Simulation summary

## reaction Mo(cyclo[CCHCHCHCH])(Cp)* → Mo(Cp)* + cyclo[CCHCHCHCH]* on Mo/N-terminated β-Mo2N(001)
harmonic transition-state theory on RPBE//rev-vdW-DF2 results
remark: an adsorbate's ring lies on the surface, and has nearly left its metal; the saddle has no imaginary mode on a rigid slab; the barrier may be too low, as DFT didn't follow the whole path; the barrier may be far too high, as the path may not begin at the reactant's lowest pose
200 °C forward rate constant, log10(k/s⁻¹): 1.5
300 °C forward rate constant, log10(k/s⁻¹): 3.7
400 °C forward rate constant, log10(k/s⁻¹): 5.2

## pristine Mo(110) slab, band of the symmetric Mo-N stretch of NH2 bonded to two Mo (2 modes per cell) at the reacting site after the step N2H4 → NH2* + NH2* (N2H4 dissociates at its N-N bond), slab model with a cell area of 1.1 nm²
r2SCAN+rVV10 results
remark: not checked against measurements; the product may have lower forms
IR intensity per cell with the field normal to the surface: 1.8 km/mol

## second transition state in the aqueous cleavage of the Ge-O bond of Ge(OH)3-OSiH3 (a cluster model of SiGe's oxide) by acid hydrolysis with H3O⁺, no further explicit waters, etchant at 1 mol/L, associative path; at this point: Ge-O breaks
B3LYP-D4/C-PCM results
remark: the vibrations don't confirm a saddle
d(Ge–O) for the bond to the leaving group: 3.248 Å
abs(ν_imag): 25 cm⁻¹

## the second transition state in the aqueous oxidation of the Si-H bond of Si(SiH3)F2-H (a cluster model of silicon) by H2O2 with F⁻, 3 further explicit waters, etchant at 1 mol/L, its parts already together, multistep oxidation; at this point: Si-F forms, H-O forms, Si-H breaks, O-O breaks and H transfer
ωB97M-V/SMD//B3LYP-D4 results
Si–H(leaving group) Wiberg bond index: 0.54
IAO-derived charge of the silicon center: 1.43 e
net atomic charge of the leaving H from IAO population analysis: -0.18 e

## wurtzite AlN (No. 186), C–C defect pair (C_N–C_N), charge +1, spin 1/2, about Cs symmetry, nucleus: Al with 2 N at 1.82 Å and 2 C at 1.87 to 1.97 Å, 1.87 Å from the atom with the most spin
DD-PBE0 on HSE06 geometries results
remark: this charge is never the stable one
²⁷Al quadrupolar coupling constant: 16.5 MHz
Voronoi spin population of the atom: -0.002 electrons

## hydroxylated m-HfO2(001) with 7.6 bridging OH per nm², reaction O-H* + O-Zr(NMe2)3* → (O)2Zr(NMe2)2* + HNMe2 (later ligand exchange; following O-H* + Zr(NMe2)4 → O-Zr(NMe2)3* + HNMe2; the grafted Zr is bonded to two O and one OH of the surface), computational cell spanning 1.06 nm^2
transition-state theory on RPBE//r2SCAN+rVV10 results
remark: r2SCAN+rVV10 missed its lab check on barriers
log₁₀ k at 100 °C (barrier crossing, k in s⁻¹): 7.7
log₁₀ k at 200 °C (barrier crossing, k in s⁻¹): 8.7
log₁₀ k at 300 °C (barrier crossing, k in s⁻¹): 9.3
log₁₀ k at 400 °C (barrier crossing, k in s⁻¹): 9.8

## gaseous TiCl3(hfac), name: trichloro(hexafluoroacetylacetonato)titanium
binary-encounter-Bethe (BEB) theory on Hartree-Fock orbitals with an ωB97M-V threshold results
remark: not checked against measurements
electron-impact total ionization cross section (TICS) at 100 eV: 25.3 Å²
electron-impact total ionization cross section (TICS) at 200 eV: 22.0 Å²
electron-impact total ionization cross section (TICS) at 500 eV: 13.9 Å²
electron-impact total ionization cross section (TICS) at 1000 eV: 8.72 Å²

## silicon (100)-(2×1) surface, dimer dangling bonds each saturated by one H, reaction Si-H* + Co(iPr-amd)2 → Si-Co(iPr-amd)* + HiPr-amd (ligand exchange on a hydrogen-ended surface; iPr-amd = N,N'-diisopropylacetamidinato), 1.18 nm² simulation cell
r2SCAN+rVV10 results
remark: not checked against measurements
desorption energy of the gaseous product: 1.57 eV

## hydroxylated α-Al2O3(0001), with 15.3 bridging OH per nm², Al atom (in C4H10AlO3; bonded to 2 C and O, and to 2 O of the surface) of the adsorbed product of the step O-AlEt2* + O3 → O-AlEt(CH2CH2-OOOH)* (earlier: AlEt3 monomer binds at O-H and loses Et as C2H6), coverage 0.73 per nm²
r2SCAN+rVV10 results
remark: the product may have lower forms
minimum bond distance r_min(Al–C): 2.01 Å
max. Al-C bond distance: 2.03 Å
length of the Al–O bond: 2.12 Å
minimum Al–O bond distance to the substrate: 1.81 Å
longest adsorbate–surface Al–O bond: 2.05 Å
height relative to the topmost heavy atom of the surface before adsorption: 1.5 Å

## intermediate in the aqueous cleavage of the Ge-Ge bond of GeH(GeH3)2-GeH3 (a cluster model of germanium) by NH2O⁻, 3 further explicit waters, etchant at 1 mol/L, direct path with no adduct; at this point: with the bond broken and a new group on the center
ωB97M-V/SMD//B3LYP-D4 results
IAO-derived charge of the germanium center: 0.55 e
net atomic charge of the leaving Ge from IAO population analysis: -0.41 e
Ge-O WBO (newly formed bond): 0.67

## amorphous In-Ga-Zn oxide (In:Ga:Zn = 5:1:6), O atom (bonded to 2 In and 2 Zn at 1.98 to 2.33 Å), defect-free, quenched sample 5
r2SCAN results
remark: such values missed their lab check; a learned potential made the glass
¹⁷O QCC (C_Q): 1.78 MHz
asymmetry parameter η of the electric field gradient tensor: 0.69

## amorphous Ga-Zn oxide (Ga:Zn = 1:2), Zn atom (with a share of the trapped electrons; neighbours O at 2.03 and 2.05 Å; nearest metal Zn at 2.64 Å; 2.63 Å from the defect) at interstitial H (charge -1; as a hydroxyl; nearest metals Zn at 2.4 Å, Zn at 2.6 Å, Zn at 2.6 Å, Zn at 2.6 Å and Zn at 2.7 Å)
r2SCAN results
remark: such values missed their lab check; a learned potential made the glass; metals trap two of the electrons, and in HSE06 such forms are almost never as stable as charge +1; includes a lasting rearrangement of the glass
zinc-67 quadrupolar coupling C_Q: 35.0 MHz
asymmetry parameter η of the electric field gradient tensor: 0.43

## amorphous In-Ga-Zn-O (In:Ga:Zn = 1:1:4), Ga atom (bonded to 4 O; 3.47 Å from the defect) at an O vacancy (charge 0; the missing O was bonded to 4 Zn; nearest metals Zn at 1.6 Å, Zn at 1.7 Å, Zn at 1.8 Å, Zn at 1.8 Å and Ga at 3.5 Å)
LAK on r2SCAN geometries results
remark: such values missed their lab check; a learned potential made the glass
C_Q(⁷¹Ga): -9.3 MHz

## TiSi2 (No. 63), C diffusing interstitially, C adjacent to 3 Si and 1 Ti at the highest saddle for diffusion parallel to the (010) plane
r2SCAN results
lower C vibrational frequency ħω normal to the jump path in a rigid host lattice: 74 meV
vibrational quantum of C for the higher of two modes orthogonal to the reaction coordinate (rigid host): 96 meV

## added Hf atom in a-Ni60Nb40, geometry-optimized from the largest cavities, site average
PBEsol on r2SCAN geometries results
remark: the same calculation in r2SCAN missed its lab check; a learned potential made the glass; single hops understate the barrier to diffusion
smallest single-jump activation barrier: 1.95 eV

## amorphous InGaZnO4 cooled from the melt at 270 K/ps, In atom (bonded to 6 O; 3.85 Å from the defect) at an O vacancy with one H 4.6 Å away (charge +1; as H on metal; the missing O was bonded to 1 In and 3 Zn; the metals nearest to the vacant site are Zn at 1.9 Å, Zn at 2.3 Å, In at 2.6 Å, Zn at 2.9 Å and Ga at 3.2 Å)
r2SCAN results
remark: not checked against measurements; a learned potential made the glass; includes a lasting rearrangement of the glass; without the cell's charged background, about 0.2 eV higher per unit of positive charge; with the core hole its sign may differ
initial-state ΔBE(In 1s) vs. the In mean in the defect-free film: 0.23 eV
initial-state contribution to the In 1s binding energy shift, referenced to the same atom with no defect present: 0.31 eV